r²SCAN gives an In atom (bonded to 5 O; 2.77 Å from the defect) at interstitial H (charge +1; as a hydroxyl; nearest metals Ga at 2.6 Å, In at 2.7 Å, In at 2.8 Å, In at 2.8 Å and Ga at 3.1 Å) in amorphous In-Ga oxide (In:Ga = 2:1) (remark: not checked against measurements; a learned potential made the glass; without the cell's charged background, about 0.2 eV higher per unit of positive charge; with the core hole its sign may differ) an initial-state chemical shift of the In 1s binding energy from its mean in the defect-free film of -0.15 eV and a defect-induced initial-state shift in the In 1s binding energy of the same atom of 0.16 eV.
r²SCAN predicts that an In atom (bonded to 6 O; 2.21 Å from the defect) at an O vacancy with one H 4.0 Å away (charge +1; as H on metal; the missing O was bonded to 1 In and 2 Zn; the metals nearest to the vacant site are Zn at 1.8 Å, In at 2.2 Å, Zn at 2.3 Å, In at 2.8 Å and Ga at 3.1 Å) in amorphous InGaZnO₄ cooled from the melt at 270 K/ps (remark: not checked against measurements; a learned potential made the glass; includes a lasting rearrangement of the glass; without the cell's charged background, about 0.2 eV higher per unit of positive charge; with the core hole its sign may differ) has an initial-state chemical shift of the In 1s binding energy from its mean in the defect-free film of 0.51 eV and a defect-induced initial-state shift in the In 1s binding energy of the same atom of 0.56 eV.
r²SCAN gives an In atom (bonded to 4 O; to 5 O without the defect; 3.43 Å from the defect) at interstitial H (charge +1; as a hydroxyl; nearest metals Zn at 2.2 Å, In at 2.5 Å, In at 2.7 Å, Zn at 2.8 Å and Zn at 2.9 Å) in amorphous In-Zn oxide (In:Zn = 1:2) (remark: not checked against measurements; a learned potential made the glass; without the cell's charged background, about 0.2 eV higher per unit of positive charge; with the core hole its sign may differ) an initial-state chemical shift of the In 1s binding energy from its mean in the defect-free film of 0.20 eV and a defect-induced initial-state shift in the In 1s binding energy of the same atom of 0.19 eV.
r²SCAN predicts that an In atom (bonded to 5 O; 3.91 Å from the defect) at interstitial H (charge -1; as H on metal; nearest metals In at 2.0 Å, In at 2.1 Å, In at 2.4 Å, In at 2.8 Å and In at 3.3 Å) in a-In₂O₃ (remark: not checked against measurements; a learned potential made the glass; usually not the lowest form at this charge; without the cell's charged background, about 0.2 eV higher per unit of positive charge; with the core hole its sign may differ) has an initial-state chemical shift of the In 1s binding energy from its mean in the defect-free film of 0.41 eV and a defect-induced initial-state shift in the In 1s binding energy of the same atom of 0.06 eV.
r²SCAN predicts that an In atom (bonded to 5 O; 3.70 Å from the defect) at an O vacancy holding one H (charge +1; as H on metal; the missing O was bonded to 1 In and 2 Ga; nearest metals Ga at 1.9 Å, In at 2.2 Å, Ga at 2.4 Å, Ga at 2.9 Å and Ga at 3.5 Å) in indium gallium oxide (amorphous, 1 In per 1 Ga) (remark: not checked against measurements; a learned potential made the glass; without the cell's charged background, about 0.2 eV higher per unit of positive charge; with the core hole its sign may differ) has an initial-state chemical shift of the In 1s binding energy from its mean in the defect-free film of 0.58 eV and a defect-induced initial-state shift in the In 1s binding energy of the same atom of 0.07 eV.
r²SCAN predicts that an In atom (bonded to 6 O; 2.58 Å from the defect) at an O vacancy (charge +2; the missing O was bonded to 1 In and 2 Ga; nearest metals Ga at 2.3 Å, Ga at 2.4 Å, In at 2.6 Å, Zn at 2.8 Å and Ga at 3.1 Å) in amorphous multicomponent oxide with In, Ga and Zn cations in a mole ratio of 2:3:1 (remark: not checked against measurements; a learned potential made the glass; includes a lasting rearrangement of the glass; without the cell's charged background, about 0.2 eV higher per unit of positive charge; with the core hole its sign may differ) has an initial-state chemical shift of the In 1s binding energy from its mean in the defect-free film of 0.23 eV and a defect-induced initial-state shift in the In 1s binding energy of the same atom of 0.21 eV.
r²SCAN gives an In atom (bonded to 6 O; to 5 O without the defect; 3.27 Å from the defect) at interstitial H (charge -1; as H on metal; nearest metals Ga at 1.6 Å, In at 2.4 Å, In at 3.1 Å, In at 3.3 Å and Ga at 3.6 Å) in indium gallium oxide (amorphous, 3 In per 1 Ga) (remark: not checked against measurements; a learned potential made the glass; usually not the lowest form at this charge; includes a lasting rearrangement of the glass; without the cell's charged background, about 0.2 eV higher per unit of positive charge; with the core hole its sign may differ) an initial-state chemical shift of the In 1s binding energy from its mean in the defect-free film of 0.06 eV and a defect-induced initial-state shift in the In 1s binding energy of the same atom of 0.08 eV.
r²SCAN gives an In atom (bonded to 6 O; 3.33 Å from the defect) at an O vacancy holding one H (charge -1; as H on metal; the missing O was bonded to 2 In and 2 Ga; nearest metals Ga at 1.6 Å, Ga at 1.7 Å, In at 2.5 Å, In at 2.9 Å and In at 3.5 Å) in amorphous multicomponent oxide with In, Ga and Zn cations in a mole ratio of 3:2:1 (remark: not checked against measurements; a learned potential made the glass; metals trap two of the electrons, and in HSE06 such forms are almost never as stable as charge +1; includes a lasting rearrangement of the glass; without the cell's charged background, about 0.2 eV higher per unit of positive charge; with the core hole its sign may differ) an initial-state chemical shift of the In 1s binding energy from its mean in the defect-free film of -0.37 eV and a defect-induced initial-state shift in the In 1s binding energy of the same atom of 0.45 eV.